HfTa3C4 (Pm-3m) | MACE-MPA-0 (machine-learned potential) | lowest zone-center optical phonon frequency (negative if imaginary): 131.8 cm^-1
CdHgSe2 (P3m1), -1.2% uniaxial strain parallel to [1-100] | PBE | average volume per atom: 30.3 Å³/atom